| Crystal | Space group | System | Functional | Remark | Result |
|---|---|---|---|---|---|
| Ca3Au2Ga7 | C2/m | Hf substituting for Ca (16-fold site), 1 in 9 | GGA-PBEsol | - | lattice constant a 9.528 Å; lattice constant b 5.496 Å; lattice constant c 9.224 Å; mean distance from the doped site to its 16 nearest neighbours 3.205 Å; change in volume per atom -2.192 % |
| vanadium platinum silicide V2PtSi2 | P4/mbm, #127 | (100) facet, 12.4 Å film | GGA-PBEsol | - | density of states within about 0.2 eV of the Fermi level 0.874 states/eV per atom; spin polarisation near the Fermi level 1.02 %; largest spin moment on one atom 1.411 μB |
| Mg-Mn-Zn compound MgMnZn6 | Amm2, #38 | - | GGA-PBEsol | - | volume 14.3 Å³ per atom |
| β-Ni2O7P2 | - | neutral vacant O site (site 2 of 3), 33-atom cell | HSE | not the ground state | mean outward shift of the defect site's first shell of neighbours -0.181 Å; largest shift of a host atom 0.189 Å |
| Co-Ni-Zn compound Co2Ni8Zn | C2/m, #12 | - | r²SCAN | - | energy of formation -0.04 eV per atom |
| Ta-V-Ru compound Ta6VRu | I4/mmm, #139 | substitutional Fe on the Ru site, 1 in 4 | GGA-PBEsol | - | density of states within about 0.4 eV of the Fermi level 0.975 states/eV per atom |
| lanthanum aluminum tin silicide La2Al4SnSi3 | Amm2, #38 | - | GGA-PBEsol | - | density 4.838 g/cm³; mean distance to the nearest neighbour 2.664 Å; lattice constant a 5.964 Å; lattice constant b 5.972 Å; lattice constant c 11.35 Å; mean distance from Si to its 5 nearest neighbours 2.570 Å |
| Hf3Zr2C3N2 | Cm | H substituting for C (site 1 of 3), 1 in 9 | HSE | doubtful | substitution energy 1.75 eV |